Computed values

- Mn₈TiZr₃ (P3m1, trigonal): r2SCAN maximum on-site magnetic moment 3.35 μ_B, J_s 0.00 T, magnitude of the spin polarisation of the Fermi-level density of states 0.00 %